Within transition-state theory on HSE06-D3(BJ)//r2SCAN+rVV10, the reaction Ru(EtCp)* + H2 → RuH* + EtCpH on methylated amorphous SiO2 (a model of SiOCH), with 2.8 Si-CH3 and 1.4 OH per nm², carrying the product of O-H* + Ru(EtCp)(dmpd) → O-Ru(EtCp)* + Hdmpd (1.45 nm² periodic slab, gas held at 10 Pa) (remark: not checked against measurements; from a constrained structure, not a true saddle; one patch of a glass that a learned potential made; the precursor's own reaction is doubtful; the slab may have a lower form; with estimated vibrations) is found to have a log10 of the forward rate constant from the adsorbed state (s⁻¹) at 250 °C of 5.2.

The reaction N-H* + RuO4 → N-RuO3(OH)* on a-Si2N2O with NH2, OH and NH surface densities of 1.7, 3.4 and 3.4 nm⁻² (1.18 nm² periodic slab, gas held at 10 Pa) was studied in transition-state theory on rev-vdW-DF2//r2SCAN+rVV10 (remark: this method missed its lab check on sticking probabilities; an electron probably moves on adsorption; its edge-sharing tetrahedra may be unusually reactive; one patch of a glass that a learned potential made; the slab has a lower form; with estimated vibrations), where its log10 of the forward rate constant from the adsorbed state (s⁻¹) at 250 °C equals 0.5.

The reaction MoOF4 → MoOF3* + F* on Cu2O(100) with 5.6×10¹⁴ cm⁻² bridging OH (copper native oxide model) (1.43 nm² periodic slab, gas held at 10 Pa) was studied in transition-state theory on rev-vdW-DF2//r2SCAN+rVV10 (remark: this method missed its lab check on sticking probabilities; a lower path may exist; an electron probably moves on adsorption; with estimated vibrations), where its log10 of the forward rate constant from the adsorbed state (s⁻¹) at 250 °C equals 2.2.

The reaction C4H12NSi* + H2O → C4H13NSi + OH* at a full inhibitor layer of bis(dimethylamino)dimethylsilane (bound by SiMe2(NMe2)2 → SiC4H12N* + C2H6N*; 1.3 per nm²) on pristine W(110) (1.48 nm² periodic slab, gas held at 10 Pa) was studied in transition-state theory on rev-vdW-DF2//r2SCAN+rVV10 (remark: r2SCAN+rVV10 missed its lab check on layers' densities and losses; the products lie above the transition state; with estimated vibrations), where its log10 of the forward rate constant from the adsorbed state (s⁻¹) at 250 °C equals 11.8.

Within transition-state theory on optB88-vdW//r2SCAN+rVV10, the reaction O-H* + MoCl5 → O-MoCl4* + HCl at a full inhibitor layer of aniline (bound by aniline + OH* → C6H6N* + H2O; 4.5 per nm²), less one molecule per cell, on amorphous Al2O3 with 7.2 OH per nm² (1.11 nm² cell, gas at 10 Pa) (remark: not checked against measurements; a surface atom is drawn up, over an unknown barrier; an unconfirmed saddle; one patch of a glass that a learned potential made; the slab has a lower form; with estimated vibrations) is found to have a log10 of the forward rate constant from the adsorbed state (s⁻¹) at 400 °C of -3.5.

Within transition-state theory on optB88-vdW//r2SCAN+rVV10, the reaction HfCp(NMe2)3 → Hf(C5H5)(NMe2)2* + NMe2* (HfCp(NMe2)3 = (cyclopentadienyl)tris(dimethylamido)hafnium) at a full inhibitor layer of 1,2,4-triazole (bound by triazole → C2H2N3* + ½ H2; 5.4 per nm²) on bare Cu(111) (1.48 nm² cell, gas at 10 Pa) (remark: not checked against measurements; a lower path may exist; an unconfirmed saddle; the inhibitors move aside, over an unknown barrier; with estimated vibrations) is found to have a log10 of the forward rate constant from the adsorbed state (s⁻¹) at 250 °C of -14.1.

Within transition-state theory on HSE06-D3(BJ)//r2SCAN+rVV10, the reaction O-H* + HfCl4 → O-HfCl3* + HCl at a full inhibitor layer of (dimethylamino)trimethylsilane (bound by SiMe3(NMe2) + H* → SiC3H9* + C2H7N; 3.4 per nm²), less one molecule per cell, on amorphous InGaZnO4 surface with an OH density of 6.9 nm⁻² (1.16 nm² periodic slab, gas held at 10 Pa) (remark: not checked against measurements; from a constrained structure, not a true saddle; one patch of a glass that a learned potential made; the rate leaves out the wait in a deeper state, so may be far too fast; the slab has a lower form; the top may be a constrained point on the way into the layer; with estimated vibrations) is found to have a log10 of the forward rate constant from the adsorbed state (s⁻¹) at 250 °C of 9.4.

Within transition-state theory on rev-vdW-DF2//r2SCAN+rVV10, the reaction Ru(dmbd)(CO)3 → Ru(CO)3* + dmbd* (Ru(dmbd)(CO)3 = tricarbonyl(2,3-dimethylbutadiene)ruthenium) at a full inhibitor layer of butanethiol (bound by BuSH → C4H9S* + ½ H2; 5.6 per nm²), less one molecule per cell, on bare TiN(100) surface (1.78 nm² periodic slab, gas held at 10 Pa) (remark: not checked against measurements; from a constrained structure, not a true saddle; its electronic state is in doubt; the inhibitors move aside, over an unknown barrier; the reference layer relaxed to a lower form; with estimated vibrations) is found to have a log10 of the forward rate constant from the adsorbed state (s⁻¹) at 250 °C of -37.1.

Within transition-state theory on optB88-vdW//r2SCAN+rVV10, the reaction Ru(dmbd)(CO)2* + H2 → RuH(CO)2(dmbd·H)* (and then RuC8H12O2 leaves to the gas) on a-HfO2 with 6.7 OH groups per nm² after chemisorption of Ru(DMBD)(CO)3 as Ru(DMBD)(CO)2* with loss of CO (1.19 nm² periodic slab, gas held at 10 Pa) (remark: not checked against measurements; one patch of a glass that a learned potential made; the precursor's own reaction is doubtful; the saddle may be that of another motion) is found to have a log10 of the forward rate constant from the adsorbed state (s⁻¹) at 250 °C of 6.3.

Within transition-state theory on HSE06-D3(BJ)//r2SCAN+rVV10, the reaction [C2H3O2]* + Ti(NMe2)4 → NMe2* + [C2H3O2]Ti(NMe2)3 (Ti(NMe2)4 = tetrakis(dimethylamido)titanium) at a full inhibitor layer of acetic acid (bound by AcOH + NH2* → C2H3O2* + NH3; 4.3 per nm²), less one molecule per cell, on amorphous Si3N4 with surface densities of 4.3 NH2 and 4.3 NH per nm² (1.16 nm² periodic slab, gas held at 10 Pa) (remark: not checked against measurements; its edge-sharing tetrahedra may be unusually reactive; one patch of a glass that a learned potential made; the slab has a lower form; with estimated vibrations) is found to have a log10 of the forward rate constant from the adsorbed state (s⁻¹) at 250 °C of -18.8.

The reaction MoO2Cl2 → MoO2Cl* + Cl* at a full inhibitor layer of acetic acid (bound by AcOH → C2H3O2* + ½ H2; 6.8 per nm²) on pristine Co(0001) (1.47 nm² periodic slab, gas held at 10 Pa) was studied in transition-state theory on rev-vdW-DF2//r2SCAN+rVV10 (remark: not checked against measurements; from a constrained structure, not a true saddle; the adsorbed precursor is ionized, so this holds only at about one per cell; the top may be a constrained point on the way into the layer; with estimated vibrations), where its log10 of the forward rate constant from the adsorbed state (s⁻¹) at 400 °C equals 3.1.

Within transition-state theory on HSE06-D3(BJ)//r2SCAN+rVV10, the reaction Ru(tmm)(CO)3 → Ru(tmm)(CO)2* + CO (Ru(tmm)(CO)3 = tricarbonyl(trimethylenemethane)ruthenium) at a full inhibitor layer of acetylacetone (enol) (bound by Hacac + OH* → C5H7O2* + H2O; 2.8 per nm²) on wurtzite CoO(0001) with 5.7 bridging OH per nm² (a model of cobalt's native oxide) (1.40 nm² cell, gas at 10 Pa) (remark: not checked against measurements; a higher saddle may lie on the way; with estimated vibrations) is found to have a log10 of the forward rate constant from the adsorbed state (s⁻¹) at 250 °C of -13.9.

The reaction Mo(NMe2)4 → Mo(NMe2)3* + NMe2* (Mo(NMe2)4 = tetrakis(dimethylamido)molybdenum) at a full inhibitor layer of aniline (bound by aniline → C6H6N* + ½ H2; 2.6 per nm²), less one molecule per cell, on pristine Mo(110) (1.54 nm² periodic slab, gas held at 10 Pa) was studied in transition-state theory on rev-vdW-DF2//r2SCAN+rVV10 (remark: not checked against measurements; an unconfirmed saddle; its electronic state is in doubt; with estimated vibrations), where its log10 of the forward rate constant from the adsorbed state (s⁻¹) at 250 °C equals -2.0.

Within transition-state theory on rev-vdW-DF2//r2SCAN+rVV10, the reaction RuO4 → RuO3* + O* at a full inhibitor layer of hexanethiol (bound by HexSH → C6H13S* + ½ H2; 5.7 per nm²) on pristine Ru(0001) (1.57 nm² periodic slab, gas held at 10 Pa) (remark: not checked against measurements; each molecule is taken to wait as the bound ion; from a constrained structure, not a true saddle; other bonds change too; the adsorbed precursor is ionized, so this holds only at about one per cell; the inhibitors move aside, over an unknown barrier; the top may be a constrained point on the way into the layer; with estimated vibrations) is found to have a log10 of the forward rate constant from the adsorbed state (s⁻¹) at 250 °C of -0.8.

The reaction HfCp2Cl2 → HfC10H10Cl* + Cl* (HfCp2Cl2 = dichlorobis(cyclopentadienyl)hafnium) on amorphous Ta2O5 with 4.7 OH per nm² (1.27 nm² cell, gas at 10 Pa) was studied in transition-state theory on optB88-vdW//r2SCAN+rVV10 (remark: r2SCAN+rVV10 missed its lab check on sticking probabilities; one patch of a glass that a learned potential made; the slab has a lower form; with estimated vibrations), where its log10 of the forward rate constant from the adsorbed state (s⁻¹) at 250 °C equals 5.2.

Within transition-state theory on rev-vdW-DF2//r2SCAN+rVV10, the reaction HfCl4 → HfCl3* + Cl* at a full inhibitor layer of aniline (bound by aniline → C6H6N* + H*; 4.5 per nm²), less one molecule per cell, on bare TiSi2(001) in the C54 phase (1.57 nm² periodic slab, gas held at 10 Pa) (remark: not checked against measurements; from a constrained structure, not a true saddle; the inhibitors move aside, over an unknown barrier; the slab has a lower form; the top may be a constrained point on the way into the layer; with estimated vibrations) is found to have a log10 of the forward rate constant from the adsorbed state (s⁻¹) at 250 °C of 6.8.

The reaction [C5H13O2Si]* + Ru(tmm)(CO)3 → [C5H13O2Si]Ru(tmm)(CO)2* + CO (Ru(tmm)(CO)3 = tricarbonyl(trimethylenemethane)ruthenium) at a full inhibitor layer of trimethoxy(propyl)silane (bound by Si(nPr)(OMe)3 + H* → SiC5H13O2* + CH4O; 2.3 per nm²) on hydroxylated m-ZrO2(-111) with 4.5 bridging OH/nm² (1.33 nm² periodic slab, gas held at 10 Pa) was studied in transition-state theory on rev-vdW-DF2//r2SCAN+rVV10 (remark: not checked against measurements; from a constrained structure, not a true saddle; with estimated vibrations), where its log10 of the forward rate constant from the adsorbed state (s⁻¹) at 250 °C equals -31.7.

Within transition-state theory on optB88-vdW//r2SCAN+rVV10, the reaction O-H* + Ru(tmm)(CO)3 → O-Ru(CO)3(tmm·H)* (Ru(tmm)(CO)3 = tricarbonyl(trimethylenemethane)ruthenium) at a full inhibitor layer of acetic acid (bound by AcOH + OH* → C2H3O2* + H2O; 3.8 per nm²), less one molecule per cell, on model ruthenium native oxide, disordered RuO2 on Ru(0001), OH density 3.8 per nm² (1.57 nm² periodic slab, gas held at 10 Pa) (remark: not checked against measurements; its electronic state is in doubt; one patch of a glass that a learned potential made; other bonds change too; the reference layer relaxed to a lower form; with estimated vibrations) is found to have a log10 of the forward rate constant from the adsorbed state (s⁻¹) at 250 °C of 1.0.

Within transition-state theory on HSE06-D3(BJ)//r2SCAN+rVV10, the reaction [C2H3O2]* + Ru(EtCp)2 → EtCp* + [C2H3O2]Ru(EtCp) (Ru(EtCp)2 = bis(ethylcyclopentadienyl)ruthenium) at a full inhibitor layer of acetic acid (bound by AcOH + OH* → C2H3O2* + H2O; 3.4 per nm²) on a-WO3 with 4.1 OH/nm² (W native oxide model) (1.46 nm² periodic slab, gas held at 10 Pa) (remark: not checked against measurements; from a constrained structure, not a true saddle; its electronic state is in doubt; one patch of a glass that a learned potential made; with estimated vibrations) is found to have a log10 of the forward rate constant from the adsorbed state (s⁻¹) at 250 °C of -20.1.

The reaction Si-H* + Ru(EtCp)(dmpd) → Si-Ru(dmpd)* + EtCpH (with further changes of bonds; Ru(EtCp)(dmpd) = (2,4-dimethylpentadienyl)(ethylcyclopentadienyl)ruthenium) on silicon (100) surface, 2×1 dimer reconstruction, with one hydrogen atom on each dimer atom (1.18 nm² periodic slab, gas held at 10 Pa) was studied in transition-state theory on optB88-vdW//r2SCAN+rVV10 (remark: r2SCAN+rVV10 missed its lab check on sticking probabilities; a lower path may exist; crowded by its periodic images; the saddle covers only part of the step; with estimated vibrations), where its log10 of the forward rate constant from the adsorbed state (s⁻¹) at 250 °C equals -1.2.

Within transition-state theory on rev-vdW-DF2//r2SCAN+rVV10, the reaction O-H* + Ru(EtCp)(dmpd) → O-Ru(dmpd)* + EtCpH (Ru(EtCp)(dmpd) = (2,4-dimethylpentadienyl)(ethylcyclopentadienyl)ruthenium) on amorphous TiO2 surface with an OH density of 4.1 nm⁻² (1.46 nm² periodic slab, gas held at 10 Pa) (remark: this method missed its lab check on sticking probabilities; one patch of a glass that a learned potential made; with estimated vibrations) is found to have a log10 of the forward rate constant from the adsorbed state (s⁻¹) at 250 °C of -3.1.